## low-cristobalite SiO2(101) (single-silanol coverage: 4.9 nm⁻²), band of the bend of OH bonded to Ga and Si (one mode per cell) at the reacting site before the step Ga-O-H* + HfCl4 → Ga-O-HfCl3* + HCl (earlier: GaMe3 binds at O-H and loses Me as CH4, then H2O replaces the grafted group's Me with OH, releasing CH4 (twice)), A_cell = 1.6 nm²
r2SCAN+rVV10 results
proportion of the band due to the named motion: 72 %

## dissociation of adsorbed N(CH3)2 into adsorbed CH3NCH2 and H on Co/Si-terminated CoSi(100) at a preadsorbed Si coverage of 12.8 nm⁻², lateral cell area: 1.17 nm²
harmonic transition-state theory on optB88-vdW//rev-vdW-DF2 results
remark: the same calculation in rev-vdW-DF2 missed its lab check on clean surfaces' barriers; the surface itself rearranges; the barrier may be too high, as the path starts above the reactants' lowest state
log10 of the reverse rate coefficient in s⁻¹ per surface site at 300 °C, for unit coverages of the reacting species: 1.1